Computed values

Crystal	Space group	Functional	Work function φ [eV]
Y₂CuGe₃ (113) surface	Fmmm	r²SCAN+rVV10	4.15